Computed values

Task: estimate the r²SCAN with a full core hole result for an O atom (neighbours Zn at 1.94 Å (which has 4 O), In at 2.05 Å (5 O), In at 2.06 Å (5 O)) in amorphous InGaZnO4 (cooled at 270 K/ps) (defect-free, quenched sample 2, 1 eV broadening, energy scale calibrated to ZnO's measured peak) (remark: not checked against measurements; a learned potential made the glass).
Answer: O K-edge absorption intensity at the top of peak 1 of 4 (as a cross section) 0.72 Mb, O K-edge XAS intensity at the top of peak 2 of 4 (as a cross section) 0.83 Mb, O K-edge XANES intensity at the top of peak 3 of 4 (as a cross section) 0.48 Mb and maximum cross-section of the 4th of 4 peaks in the O K-edge absorption spectrum 0.45 Mb